Calculated properties

InGaZnO4 (amorphous, low density, 5.24 g/cm³), O atom (neighbours Zn at 1.92 Å (which has 4 O), In at 2.07 Å (5 O), In at 2.13 Å (4 O); 2.62 Å from the defect) at an O vacancy holding two H (charge +1; as one H on metal and a hydroxyl; the missing O was bonded to 1 In, 1 Ga and 1 Zn; nearest metals Ga at 1.7 Å, Zn at 2.0 Å, Zn at 2.9 Å, In at 3.0 Å and In at 3.6 Å) by LAK on r2SCAN geometries (remark: a learned potential made the glass) -> s-orbital spin population in the atom's PAW sphere 0.011 electrons, on-site p spin magnetisation within the PAW radius 0.066 electrons